DFT results

* kyawthuite (bismuth antimonate): r2SCAN meta-GGA magnetic moment 0.00 μB per atom
* full-Heusler MgPd2Sb, compare: mixture: DFT-LDA volume in LDA 16.32 Å³ per atom, formation energy in LDA -0.617 eV per atom
* orthorhombic Sc23InAl40O96 [C222]: r2SCAN meta-GGA magnetic moment 0.00 μB per atom
* monoclinic Mg6PdIn3 [P21/m]: r2SCAN meta-GGA magnetic moment 0.00 μB per atom
* tetragonal CuHg2InSe4 [I-42m]: the study of doping limits (r2SCAN, against HSE06's band edges) p-type doping limit above the valence-band top 0.26 eV, n-type doping limit below the conduction-band bottom -0.58 eV, lower doping limit -0.58 eV
* BiInO4 [P21/c]: HSE06+D3 magnetic moment 0.00 μB per atom
* eta-Mo4Co2C, partner: Ag(111), face: (1 1 1): r2SCAN meta-GGA work of adhesion to Ag(111) by r2SCAN 2.69 J/m²
* (100)-oriented elpasolite cesium sodium gadolinium chloride surface: r2SCAN meta-GGA surface energy 0.23 J/m²
* Zr2TaB6 [P6/mmm]: a learned potential, quasi-harmonic to first order, on a structure that the potential relaxed and DFT didn't thermal expansion along c at 300 K by a learned potential 7.0 10⁻⁶/K
* triclinic Ba3Ga4O9 [P-1]: a search for surface states (r2SCAN) calculated reach of empty surface states into the gap 0.03 eV, calculated reach of filled surface states into the gap 0.19 eV, calculated part of the gap that surface states fill 0.22 eV
* tetragonal Mg4Te3Se [P-4m2]: HSE06 hybrid DFT calculated least direct gap 3.06 eV, calculated band gap with spin-orbit coupling 2.78 eV
* rhombohedral InSnBr3 [R3c]: HSE06 hybrid DFT calculated least direct gap 3.64 eV
* hexagonal YAuSn [P63mc]: r2SCAN+rVV10 formation energy -0.93 eV per atom
* (310)-oriented orthorhombic ZrSn2O6 surface [Pbcn]: r2SCAN meta-GGA surface energy 1.43 J/m²
* trigonal GeAs4Te7 [P-3m1]: HSE06+D3 highest vibration at Γ, without the longitudinal shift, in HSE06 218 cm⁻¹
* (110)-oriented tetragonal Pb3SnTe4 surface [P4/mmm]: r2SCAN+rVV10 ionization energy 4.53 eV